Formula; Symmetry; Functional; Intrinsic ferroelectric switching field Esw [MV/cm]
Sr6ZrO8; Fm-3m; a symmetry test for polarity (on r2SCAN's structure); 0